compound	symmetry	system	method	remark	result	measured
BeTe	F-43m	-0.5% uniaxial strain along [111]	TASK	-	hole effective mass (harmonic mean over directions) 0.285 mₑ	-
brucite MgH₂O₂	P3̄m1	+3.6% shear strain between [11-20] and [1-100]	LDA	-	calculated minimum direct band gap 4.384 eV	-
GaAlP₂	P4̄m2	-	BLYP	-	hole effective mass (harmonic mean over directions) 0.282 mₑ	-
CsBiSe₂	R3̄m	-	r²SCAN	doubtful	hole effective mass (harmonic mean over directions) 0.699 mₑ	-
Pb2SnSSe2	I4mm	-	GGA-PBEsol	-	ΔHf -0.51 eV per atom	-
Ti2VB6	R-3m	-	LDA	-	ΔHf -1.03 eV per atom	-
smithsonite (ZnCO₃)	-	-	GGA-PBEsol	-	electron effective mass 0.68 mₑ	-
half-Heusler HfPtGe	-	-	HSE	-	calculated minimum direct band gap 2.125 eV	-
rock-salt NbC	Fm-3m	-	GGA-PBEsol	-	electron-phonon resistivity at 300 K 18.0 μΩ cm	resistivity 35 μΩ cm (298 K)
ScPd2Sn	Fm-3m	on the lattice of YPd2Sn	PET-OMAD-S (machine-learned potential)	-	bulk elastic modulus 84 GPa	-
HfZr₂N₃	I4/mmm	-	PET-OMat-S (machine-learned potential)	-	volume 12.0 Å³/atom	-
GeSiC₂	P6̄m2	-2% uniaxial strain along [1-100]	PBE+D3(BJ)	-	calculated minimum direct band gap 1.558 eV	-